When Ag4Au4Se3S [Cm] is calculated with HSE06 hybrid DFT, the calculated bandgap is 1.6 eV. When Cu₂SnTe₃ [Imm2] (at 1.5 GPa) is calculated with DFT (PBEsol), the volume is 27 A^3/atom. We ran DFT (PBEsol) on MgMoPt₆ [P4/mmm] and found that its K0 is 247 GPa. When BeIn₂SiN₄ [I-42m] is calculated with HSE06 hybrid DFT, the calculated bandgap is 2.5 eV. When CaZn₂Sn [Fm-3m] is calculated with r2SCAN meta-GGA, the calculated bandgap is 0.0 eV. We ran r2SCAN meta-GGA on Rb₂PdH₆ [Fm-3m] and found that its unit-cell parameter a is 8.526 Å, its calculated density is 3.037 g/cm^3, its average nearest-neighbour interatomic distance is 1.946 Å, its shortest Pd nearest-neighbour distance is 1.629 Å and its longest Pd–neighbour distance in the first coordination sphere is 1.629 Å. When Li3POSe3 [Cm] is calculated with MACE-MPA-0 (machine-learned potential), the lowest zone-center optical phonon frequency (negative if imaginary) is 68.30 cm-1. When CdZn3S4 [Amm2] is calculated with DFT (PBEsol) (remark: without LO-TO splitting), the highest phonon wavenumber at q = 0 (without LO–TO splitting) is 331 cm-1.